DFT results

| Compound | Space group | System | Functional | Result |
|---|---|---|---|---|
| tetragonal Li4SeS | P4/mmm | - | MACE-MPA-0 (machine-learned potential) | atomic volume 17.0 Å^3/atom |
| Pt3SeS5 | P3m1 | - | rev-vdW-DF2 | N(E) within ~0.4 eV of EF 0.135 states/eV per atom |
| ε-Cu3Sn | Pmmn | bismuth-for-tin substitution, 25% Bi | rSCAN | N(E) within ~0.4 eV of EF 0.241 states/eV per atom |
| CsI | - | film with its surfaces parallel to the (001) planes, about 12 Å thick, with Ag for the outermost Cs | HSE06@PBE | CBM depth below vacuum 5.27 eV |
| thortveitite-type In2Ge2O7 | C2/m | (110) facet, 10.6 Å film | PBE | CBM depth below vacuum 5.86 eV |
| tetragonal TiS2 | I41/amd | neutral sulfur self-interstitial, 24-atom cell, S-rich | PBEsol | defect formation enthalpy ΔHf 1.14 eV |
| orthorhombic InGaN2 | Pmc21 | - | PBE | lattice parameter a 3.376 Å; b-axis lattice constant 5.904 Å; c-axis lattice parameter 5.506 Å |
| cubic Al4AsP3 | P-43m | - | PBE | average electron effective mass 0.30 m_e |